compound  space group  method  work of adhesion to GaN(10−10) by r2SCAN [J/m²]  energy of the interface with GaN(10−10) by r2SCAN [J/m²]  wetting ratio with GaN(10−10) by r2SCAN
Ti2C  Pnma, No. 62  r2SCAN meta-GGA  2.30  1.76  0.52